Compound	Space group	Method	me* [mₑ]
Fe2RuI8	C2/m	r²SCAN+U+rVV10	4.30
Tl3AgI5	P-62c	r²SCAN+rVV10	0.29
NaYbMnO3	Cmcm	r²SCAN+U	45.00
In10SnS14	Pm	r2SCAN	0.55
GdIrH6	R-3m	r2SCAN	7.90
Mg2VF6	P4_2/mnm	r²SCAN+U	0.55
Pb2Cu(OH)2Cl3	I4_1/acd	r²SCAN+rVV10	0.81
BaMnSbF	P4/nmm	r²SCAN+rVV10	2.10
Ru2HfSi	Fm-3m	r2SCAN	0.73
ordered Hf0.875Zr0.125O2	P1	r2SCAN	3.20
HgCdO2	C2/m	r2SCAN	0.37
LaBiO3	R3c	r2SCAN	1.20
SrPtO3	Pnma	r2SCAN	2.00
Ra(OH)2·H2O	Pmc2_1	r²SCAN+rVV10	0.42
orthorhombic CuGeO3	Pmma	r²SCAN+rVV10	3.70
KCrP2Se4S3	C2	r²SCAN+rVV10	4.20